Computed values

Cu solute at the (10-11)[1-210] STGB in hcp Ru, taking the place of ruthenium atoms, 2.53 solute atoms per square nanometre | r²SCAN | minimum Cu–Ru separation 2.53 Å | QTAIM (Bader) atomic charge of the Cu solute 0.03 e | expansion normal to the boundary relative to the clean boundary -0.04 Å